First-principles data

Task: estimate the r²SCAN result for MoRu (space group No. 187) (+1% uniaxial strain along [11-20]).
Answer: average DOS within approximately ±0.2 eV of the Fermi level 0.841 states/eV per atom and Fermi velocity averaged over the Fermi surface 5.222 10⁵ m/s

Q: What does HSE06@PBE give for ordered KCl0.5Br0.5 (space group No. 166) (+1% biaxial strain in the (0001) plane, other dimensions held)?
A: The theoretical band gap is 5.7 eV.

Task: estimate the revTPSS result for Hf3Co4Ni2Si6 (space group F222) (+1% biaxial strain in the (001) plane, other dimensions held).
Answer: theoretical band gap 0.0 eV

Task: estimate the rSCAN result for ordered AlP0.25As0.75 (space group No. 8).
Answer: ΔHf -0.7 eV per atom

Task: estimate the PET-OMat-S (machine-learned potential) result for InCrV2O8 (space group No. 12).
Answer: lowest optical-branch frequency at the BZ center (negative for an imaginary mode) 130.3 cm⁻¹

Task: estimate the PET-OMAD-S (machine-learned potential) result for ordered Ge0.25Si0.75 (space group No. 160) (at 1 GPa).
Answer: mean atomic volume 20 Å3/atom

Task: estimate the PBEsol result for rutile HfO2 (space group P42/mnm) (+2% uniaxial strain along [110]).
Answer: theoretical band gap 3.8 eV
Measurements on HfO2 (phase not stated) find a band gap of 5.6 eV (approximate, gate dielectric).

Task: estimate the PBE+D3(BJ) result for Sn3S5Se (space group No. 156).
Answer: lattice parameter a 3.698 Å, cell parameter along the c axis 17.52 Å, density ρ 4.765 g/cc and mean nearest-neighbour distance 2.603 Å